Simulation summary

| formula | symmetry | case | experiment | method | result |
|---|---|---|---|---|---|
| Nb9Pd | No. 166 | - | - | rev-vdW-DF2 | volume 17.5 Å³/atom |
| MoTe2O7 | No. 14 | - | - | r²SCAN, of the electrons alone, at long wavelengths | refractive index 2.096; birefringence 0.137 |
| KGe7As8P3 | Pmc21 | - | - | r²SCAN+rVV10 | formation energy -0.10 eV/atom |
| KBe2Zn2P3 | No. 166 | - | - | r²SCAN | magnetic moment 0.00 μB/atom |
| SnP2S6 | No. 146 | - | - | r²SCAN, averaged at 300 K | mean hole mass 1.33 mₑ |
| La3DyC8 | No. 123 | - | - | r²SCAN | volume 16.4 Å³/atom |
| Mn2SnSeS3 | Amm2 | - | - | HSE06 | calculated least direct gap 1.42 eV |
| Ti2Zn2GaAl3 | No. 65 | - | - | r²SCAN | phonon-limited resistivity at 300 K along the best direction in r2SCAN 6.77 μΩ cm; ratio of the highest to the lowest resistivity by direction in r2SCAN 1.21; phonon-limited resistivity at 77 K by Ziman's formula in r2SCAN 0.66 μΩ cm; rise of the phonon-limited resistivity with temperature at 300 K in r2SCAN 0.403 % per K; Drude lifetime of the electrons at 300 K in r2SCAN 26.3 fs; plasma energy in r2SCAN 4.95 eV |
| AlZr2SiTe2 | No. 115 | - | - | r²SCAN+rVV10 | volume 21.4 Å³/atom |
| BeSi2As2 | No. 141 | - | - | PBEsol, fully quasi-harmonic | mean linear thermal expansion at 300 K in the full quasi-harmonic approximation by PBEsol 3.9 10⁻⁶/K |
| ThAsSe | No. 129 | wavelength: 555, thickness: 200 | - | PBEsol, from the optical spectrum | plasma energy of the free electrons 5.08 eV |
| RaCdTlH | No. 129 | - | - | rev-vdW-DF2 | volume 27.2 Å³/atom |
| Pb3CdI8 | No. 166 | - | - | r²SCAN+rVV10 | static dielectric constant 14.3 |
| Mg2Al | No. 189 | wavelength: 532, thickness: 10 | - | PBE, for the best-conducting or the mean polarisation | energy of the lowest plasmon for the best-conducting or the mean polarisation 12.16 eV |
| NH3OF4 | No. 146 | - | - | r²SCAN+rVV10 | formation energy -1.25 eV/atom |
| CaY3Pd4 | Im-3m | - | - | PBEsol | formation energy -0.81 eV/atom |
| Ru4AlSi3 | No. 146 | - | - | r²SCAN | formation energy -0.66 eV/atom |
| LuIn8P9S36 | I-4 | - | - | r²SCAN+rVV10 | largest longitudinal piezoelectric stress coefficient 0.30 C/m²; largest longitudinal piezoelectric strain coefficient 12.7 pC/N; largest longitudinal piezoelectric voltage coefficient 149.5 mV m/N; largest piezoelectric shear coefficient 42.6 pC/N; hydrostatic piezoelectric coefficient 0.0 pC/N; largest transverse coefficient e31,f of a clamped film 0.47 C/m² |
| LiRh6BeP3 | No. 187 | - | - | r²SCAN | density 8.31 g/cm³; energy above competing phases 95 meV/atom; cohesive energy 5.10 eV/atom; states at Fermi level 0.42 per eV per atom |
| TiNbSbO6 | No. 9 | - | - | r²SCAN | formation energy -2.63 eV/atom |
| Mo4Ni3Al5B4 | No. 47 | - | - | PBEsol | volume 11.4 Å³/atom |
| Ba2AuO3 | No. 12 | - | - | r²SCAN | mean mass of the heavier carrier 0.58 mₑ |
| Ti3Te | No. 221 | - | - | isotropic Eliashberg theory in r²SCAN | superconducting temperature by isotropic Eliashberg theory in r2SCAN 8.7 K |
| YSiTe3 | R-3 | - | - | HSE06 | calculated band gap 1.60 eV |
| Sc3In3SnSe7 | R3 | - | - | r²SCAN+rVV10 | static dielectric constant 32.3 |
| InAlTeO6 | No. 149 | - | - | r²SCAN | volume 11.1 Å³/atom |
| MnCu2P2 | No. 115 | - | - | r²SCAN, from the Fermi surface | mean plasma frequency 5.00 eV |
| TiGe2O6 | No. 162 | - | - | HSE06 | calculated least direct gap 4.17 eV |
| Ca2C3 | No. 12 | - | - | r²SCAN | formation energy -0.28 eV/atom |
| Sr2PdO3 | No. 71 | - | - | r²SCAN | formation energy -2.28 eV/atom |
| LuCuTe2 | No. 11 | - | - | r²SCAN+rVV10, averaged at 300 K | mean hole mass 0.34 mₑ |
| Cu2Ga4Te7 | C2 | - | Cu2Ga4Te7 (sphalerite, F-43m): optical gap = 1.04 eV (300 K, absorption) | HSE06 | calculated band gap 1.42 eV |